Computed values

diamond cubic Si (Fd-3m), Bi on Si's site next to interstitial Si, charge 0, spin 1/2, about Cs symmetry, nucleus: Si with 4 Si at 2.35 to 2.43 Å, 3.24 Å from the atom with the most spin, mean of 2 alike by DD-PBE0 on HSE06 geometries (remark: the isotropic part lacks core polarization) => isotropic ²⁹Si hyperfine parameter A_iso -79.4 MHz, anisotropic ²⁹Si hyperfine constant b (A∥ = a + 2b) -1.56 MHz
monoclinic HfO2 (P21/c), La_Hf–Zr_Hf complex, spin magnetic moments of 2 and 1 μB in charge states +1 and 0, respectively by HISS (remark: such values missed their lab check) => Eem for electron capture at q = +1 (vertical, if radiative) 4.40 eV
gas-phase dissociation Hf(NMe2)3(OAc) → Hf(NMe2)3 + OAc by r2SCAN-D4//ωB97X-D3(BJ) (remark: not checked against measurements) => bond cleavage energy at 0 K 5.49 eV
H-terminated Ge(111) (one H per surface Ge atom), etch step (*Ge)GeH2Cl + HCl(g) → *GeH + GeH2Cl2(g) (HCl breaking the last Ge-Ge back bond), A_cell = 1.25 nm² by RPBE//r2SCAN+rVV10 (remark: not checked against measurements) => reactant adsorption energy (negative if bound) 0.00 eV, reaction energy from separated reactants to separated products -0.31 eV, relative energy of the adsorbed product state (separated reactants = 0) -0.19 eV, desorption energy of the gas-phase product -0.12 eV
Au(111) surface carrying 20.6 adsorbed oxygen atoms per nm², with no termination before adsorption, reaction 1/2 O2(g) → O(surface), 0.87 nm² slab cell by r2SCAN+rVV10 (remark: this method missed its lab check; a rebuilt layer, which a real surface needn't reach) => ΔEr averaged over coverage from 0 to this value -0.18 eV, mean energy of reaction for raising the coverage from 13.7 per nm² to this value -0.26 eV
beta-Ga2O3, Li_Ga–Si_Ga complex, charge +1, spin 1, on the Ga site with 4 O at a mean 1.84 Å and the Ga site with 4 O at a mean 1.84 Å, about C1 symmetry, nucleus: Ga with 6 O at 1.91 to 2.09 Å, 2.0 Å from the atom with the most spin by hybrid DFT (HSE06) (remark: the isotropic part lacks core polarization) => ⁶⁹Ga A-tensor eigenvalue of least magnitude -37.1 MHz, gallium-69 hyperfine parameter along the principal axis of second-strongest coupling -37.4 MHz, principal value of A(⁶⁹Ga) with the greatest magnitude -38.2 MHz
amorphous oxide with a metal composition of In:Ga:Zn = 4:1:1, O atom (bonded to 4 In; 3.17 Å from the defect) at interstitial H (charge +1; as a hydroxyl; nearest metals In at 2.6 Å, In at 2.7 Å, In at 2.7 Å, In at 3.0 Å and In at 3.1 Å) by DFT (r2SCAN) (remark: such values missed their lab check; a learned potential made the glass) => electric quadrupole coupling constant C_Q of the O-17 nucleus 3.28 MHz, electric field gradient asymmetry parameter 0.22
F loss from RuF4* to give RuF3* and F* on the Al-terminated (100) facet of RuAl already carrying 7.4 C adatoms per nm², slab cell with a surface area of 1.07 nm² by rev-vdW-DF2 (remark: this method missed its lab check on clean surfaces' barriers; the surface itself rearranges; the layer rearranges into a lower form than its reference; the layer has a lower arrangement that the search missed; counts from the reactant's rearranged layer; the search may have missed a lower arrangement of the layer; further bonds break past the saddle) => activation energy from the adsorbed reactant 0.35 eV
Si–Si bond oxidation in SiF3-SiH3 (Si cluster model) by aqueous ClO⁻, alternative path (not the lowest found) via multi-step oxidation, 3 extra explicit waters, 1 M etchant by LC-ωPBE-D3(BJ)/SMD//B3LYP-D4 (remark: this method missed its lab check; rough, as a constrained structure stands in for a saddle; only the oxidant's O transfer was searched, and its Cl transfer may be much faster) => activation free energy at 25 °C (largest rise from the reactants or any earlier minimum) 65.1 kJ/mol
TiC (Fm-3m), vacancy-mediated lithium diffusion, Ti sublattice, paired with V_Ti, rich limits at the elemental references or the onset of spontaneous vacancy formation, other compounds not considered by DFT (r2SCAN) (remark: this method missed its lab check; a lower path may be missing; diffusion in real samples may be far faster) => Ea for diffusion, equilibrium cv, Ti-rich 8.53 eV, Ea for diffusion, equilibrium cv, C-rich 7.73 eV
fluorinated wurtzite ZnO(10-10), with 11.9 F per nm², surface Zn atom (bonded to 3 F and O, and to Cl of the adsorbate; 1.3 Å below the adsorbate-free surface's top heavy atom) beside reacted TaCl5 (split into Cl4Ta (on F, O and Zn) and Cl (on Zn)), coverage 0.75 per nm² by PBEsol ΔSCF on r2SCAN+rVV10 geometries (remark: its lab check passed, but had no case like this; the surface is metastable, as it has a lower form; other products may be lower) => Zn 2p3/2 binding energy shift relative to the substrate peak 0.54 eV
bare Rh(111), ordered monolayer of the carboxylic acid C7H6O2 (R-COOH → RCOO* + ½ H2, R = phenyl), 3.22 molecules per nm², 1 per cell by BEEF-vdW on rev-vdW-DF2 geometries (remark: not checked against measurements) => energy change per molecule on reaction of the gas with the uncoated surface (negative if energy is released) -0.78 eV, substrate workfunction (WF) before SAM deposition 5.37 eV
(10-10)-oriented LaCl3 surface, reaction La* + Cl* + HBr(g) → LaBr* + HCl(g) at a top La atom (originally bonded to 8 Cl), 1.96 nm² slab cell by rev-vdW-DF2//r2SCAN+rVV10 (remark: not checked against measurements) => ligand uptake energy (negative = exothermic) -0.07 eV
splitting of adsorbed CoH(PF3)4 into adsorbed Co(PF3)4 and one hydrogen adatom on Si-terminated CoSi2(111) with silicon predeposited at an areal density of 16.1 atoms/nm², slab cell with a surface area of 1.49 nm² by harmonic transition-state theory on optB88-vdW//rev-vdW-DF2 (remark: the same calculation in rev-vdW-DF2 missed its lab check on clean surfaces' barriers; no saddle, and the path may rise further; may be too fast, as any rise to the separated fragments isn't counted) => lg(k_fwd/s⁻¹) at 200 °C 11.4, lg(k_fwd/s⁻¹) at 300 °C 11.7, lg(k_fwd/s⁻¹) at 400 °C 12.0, log10 of the reactive sticking coefficient at 300 °C -0.3
CH3CHCH2* on ScSi(010) (Sc/Si termination, cell with c < a < b) by optB88-vdW//rev-vdW-DF2 (remark: the same calculation in rev-vdW-DF2 missed its lab check on binding energies) => G_ads (harmonic), 10 Pa, 200 °C 0.36 eV, G_ads (harmonic), 10 Pa, 300 °C 0.62 eV, G_ads (harmonic), 10 Pa, 400 °C 0.88 eV
AlN, Ca_Al–H_i complex, charge -1, spin 1/2, about Cs symmetry, nucleus: N with 3 Al at 1.82 to 1.85 Å and 1 Ca at 2.21 Å, 2.13 Å from the atom with the most spin, mean of 2 alike by DD-PBE0 on HSE06 geometries (remark: this charge is never the stable one) => ¹⁴N Fermi contact hyperfine constant 17.3 MHz, dipolar hyperfine coupling T of ¹⁴N (A∥ = A_iso + 2T) 6.01 MHz, quadrupolar coupling constant CQ for nitrogen-14 -1.22 MHz, spin-up minus spin-down electron count in the atom's Voronoi cell 0.111 electrons
freestanding (111)-oriented cubic fluorite CeO2 (Fm-3m) film 5 cation layers thick, ε∥ = +2% (biaxial), no surface passivation by r2SCAN on r2SCAN+rVV10 geometries (remark: not checked against measurements) => surface energy σ (mean of both faces, relative to the equally strained crystal) 0.95 J/m², energy relative to the bulk cubic (fluorite, Fm-3m) phase without strain 331.3 meV per cation, energy of the equally strained crystal that it was cut from relative to the bulk cubic (fluorite, Fm-3m) phase without strain 16.6 meV per cation, absolute vacuum-level difference between the two surfaces 0.00 eV
CH2OH adsorbed on Mo(110) precovered with 2.3 (EtCp) per nm², 1.75 nm² cell by rev-vdW-DF2 => q_Bader(ads) -0.56 e, adsorption-induced work function change -0.01 eV, top harmonic vibrational frequency of the adsorbed species 3546 cm-1
GaN, F_N–Mn_Ga complex, spin magnetic moments of 4 and 5 μB in charge states +2 and +1, respectively by DFT (r2SCAN) (remark: from an extrapolated curve; such barriers missed their lab check, and real ones can be far lower) => classical activation energy for electron capture at charge +2, from the CC diagram 0.47 eV
H2(ads) → 2 H(ads) on the Ru(10-15) surface with a preadsorbed dmbd coverage of 1.8 nm⁻², 1.69 nm² cell, dmbd: 2,3-dimethylbutadiene by harmonic transition-state theory on rev-vdW-DF2 (remark: this method missed its lab check on clean surfaces' barriers; no saddle was found on the path) => log10 of the reverse reaction rate per site in s⁻¹ at unit coverages and 300 °C 6.9, log10 of the reactive sticking coefficient at 300 °C, neglecting site blocking by the layer 0.0
surface reaction Al(iPr-amd)(C2H5)2(a) → Al(C2H5)2(a) + iPr-amd(a) on a slab of Al-terminated NiAl(100), iPr-amd: N,N'-diisopropylacetamidinate by optB88-vdW//rev-vdW-DF2 (remark: the same calculation in rev-vdW-DF2 missed its lab check; a bond is so stretched that an adsorbate may be little more than its pieces) => activation energy from the adsorbed reactant 0.47 eV
elementary step C2H5* → CH3* + CH2* over Al/Cu-terminated η2-CuAl(001) with lattice axes ordered b < c < a by RPBE//rev-vdW-DF2 (remark: not checked against measurements) => reaction energy with each species adsorbed separately 0.08 eV
In on free-standing pristine graphene under +6% biaxial strain (tensile) by r2SCAN+rVV10 (remark: not checked against measurements) => penetration barrier through the sheet from the landing site 8.93 eV
acac* + O* → CH3C(O)CHC(CH2)O* + OH* on the Ir(100) surface, acac: acetylacetonate by optB88-vdW//rev-vdW-DF2 (remark: the same calculation in rev-vdW-DF2 missed its lab check) => ETS − EIS, with the reactants adsorbed separately as the initial state 0.86 eV
cubic Dy2O3, Ag_i by DD-RSH-CAM (remark: a lower state may be missing; the guest may have taken a host atom's site; the carriers may be the host's own; a further charge may be stable; this method missed its lab check) => lowest value of q among the stable charge states -1 e
ZrO2 + 3.12 at.% Si + 3.12 at.% Sn (cation basis), orthorhombic Pbca, antipolar, stress-free, Zr30SiSnO64 SQS supercell, one configuration by HSE06 on r2SCAN+rVV10 geometries (remark: not checked against measurements) => ΔE relative to the polar Pca2_1 phase 13.4 meV per formula unit
amorphous In-Ga-Zn oxide (In:Ga:Zn = 5:1:6), nearest metal to an H on metal at an O vacancy holding one H (charge +1) by HSE06 ΔSCF on r2SCAN geometries (remark: not checked against measurements; a learned potential made the glass; some sites include a lasting rearrangement of the glass) => dispersion (1 s.d.) of indium 3d core-level shifts among the 7 such sites occupied by indium 0.11 eV, dispersion (1 s.d.) of zinc 2p core-level shifts among the 8 such sites occupied by zinc 0.12 eV
MgO, Ag_Mg, charge +2, spin 1/2, about D4h symmetry, nucleus: O with 1 Ag at 2.02 Å and 5 Mg at 2.15 to 2.27 Å, 2.02 Å from the atom with the most spin, mean of 4 alike by hybrid DFT (HSE06) => atomic p spin population ρp (PAW sphere) 0.033 electrons
reaction Al(hfac)* → Al* + hfac* on Al-terminated θ-CuAl2(001) precovered with 8.2 F per nm², 1.83 nm² cell, hfac: hexafluoroacetylacetonate by RPBE//rev-vdW-DF2 (remark: the surface itself rearranges; the layer rearranges into a lower form than its reference; an adsorbed state may be short-lived; the barrier may be too high, as the path starts above the reactants' lowest state; the layer rearranges into a higher form than its reference, and a lower one may exist; may include a further rebuilding of the surface) => reverse Ea relative to isolated adsorbed products 1.48 eV
baddeleyite (ZrO2), Mg_Zr, spin magnetic moments of 1 and 0 μB in charge states +1 and 0, respectively by DD-r2SCAN (remark: the same atoms are lower as another defect; the host itself traps this carrier about as well) => charge-state transition level (+/0) referenced to the VBM 1.13 eV, charge-state transition level (+/0) under the CBM 4.88 eV
amorphous In-Ga-Zn oxide (In:Ga:Zn = 1:1:2), O atom (bonded to 2 In and 1 Zn; 3.62 Å from the defect) at an O vacancy (charge +2; the missing O was bonded to 2 In and 2 Zn; nearest metals Zn at 2.3 Å, In at 2.3 Å, In at 2.3 Å, Zn at 2.8 Å and Zn at 3.2 Å) by DFT (r2SCAN) (remark: not checked against measurements; a learned potential made the glass; without the cell's charged background, about 0.2 eV higher per unit of positive charge; with the core hole its sign may differ) => initial-state contribution to the O 1s binding energy shift from the average over O atoms in the defect-free film -0.35 eV, change in the atom's initial-state O 1s binding energy on introducing the defect 0.24 eV
Pt(111)/w-AlN(0001)/Pt(111) capacitor in short circuit, 8 cation planes thick, fcc Pt strained to fit the film, abrupt single-domain model, with 1/3 N removed for each outermost cation at its top interface by LDA on r2SCAN+rVV10 geometries (remark: not checked against measurements; an electrode reconstructed; such voltages were far off in lab checks, mostly with the wrong sign) => built-in potential difference at zero D field (electron SBH, top minus bottom) -1.21 V